- B8O (No. 8), (011) facet: r²SCAN (remark: may be polar) surface formation energy 3.20 J/m2
- orthorhombic perovskite NdGaO3, (100) facet: r²SCAN surface formation energy 1.40 J/m2
- NaPt3Ga2 (P6/mmm), (30-31) surface: r²SCAN surface formation energy 1.23 J/m2
- CuGaTeS (No. 24), (012) facet: r2SCAN+rVV10 surface formation energy 0.52 J/m2
- ZnSc2Se4 (Fd-3m), (100) surface: r²SCAN (remark: may be polar) surface formation energy 0.64 J/m2
- AgCuInGaTe4 (No. 82), (101) facet: r2SCAN+rVV10 surface formation energy 0.47 J/m2
- ZnTi3N2 (P63/mmc), (10-11) surface: r²SCAN surface formation energy 1.90 J/m2
- Ti3AlC2 (P63/mmc), (0001) surface: r2SCAN+rVV10 surface formation energy 2.31 J/m2
- Fe3Pd4 (No. 12), (31-1) facet: r²SCAN surface formation energy 1.65 J/m2
- La4Al3O10 (I4/mmm), (001) surface: PBEsol surface formation energy 0.99 J/m2
- Ga2Te3 (No. 9), (110) facet: r2SCAN+rVV10 (remark: may be polar) surface formation energy 0.54 J/m2
- TaMo2Be2 (No. 127), (100) facet: r²SCAN surface formation energy 3.47 J/m2
- RhIrB (No. 62), (201) facet: r²SCAN surface formation energy 2.34 J/m2
- AgSe6Br2 (No. 2), (111) facet: r²SCAN surface formation energy 0.09 J/m2
- CsCl-type ScAu, (211) facet: r²SCAN surface formation energy 1.31 J/m2
- Al2SiTe (I-42d), (102) surface: r²SCAN surface formation energy 0.77 J/m2
- Ba6SnO2 (C2/m), (001) surface: r2SCAN+rVV10 surface formation energy 0.25 J/m2
- Mg2GeO4 (No. 164), (11-21) facet: r²SCAN (remark: may be polar) surface formation energy 1.69 J/m2
- RaCaCrF7 (No. 14), (12-1) facet, spin-restricted: r2SCAN+U surface formation energy 0.40 J/m2
- ordered Hf0.5Zr0.5O2 (No. 115), (001) facet: r²SCAN surface formation energy 1.39 J/m2
- AgCd7 (No. 225), (111) facet: r²SCAN surface formation energy 0.39 J/m2
- pyrochlore Y2Ge2O7 (No. 227), (110) facet: r²SCAN (remark: may be polar) surface formation energy 1.67 J/m2
- Mn3Co4Al (No. 139), (102) facet: r²SCAN surface formation energy 2.63 J/m2
- PtInGe (F-43m), (331) surface: r2SCAN+rVV10 surface formation energy 1.13 J/m2
- CdSnAsP (No. 24), (001) facet, alternate slab termination: r²SCAN (remark: may be polar) surface formation energy 1.06 J/m2
- ZnAlSbTe (Pmm2), (001) surface: r2SCAN+rVV10 (remark: may be polar) surface formation energy 0.66 J/m2
- ordered CdTe0.2S0.8 (No. 82), (120) facet: r2SCAN+rVV10 surface formation energy 0.52 J/m2
- P2TeSe2 (No. 12), (101) facet: r2SCAN+rVV10 surface formation energy 0.21 J/m2
- Ta4BTe8 (No. 55), (210) facet: r2SCAN+rVV10 surface formation energy 0.44 J/m2
- ordered In0.5Ga0.5As0.5P0.5 (No. 24), (012) facet: r2SCAN+rVV10 surface formation energy 0.83 J/m2
- FeZrSbO6 (No. 149), (2-1-11) facet: r²SCAN surface formation energy 1.39 J/m2
- PrZnGa3 (No. 119), (110) facet: r²SCAN surface formation energy 0.87 J/m2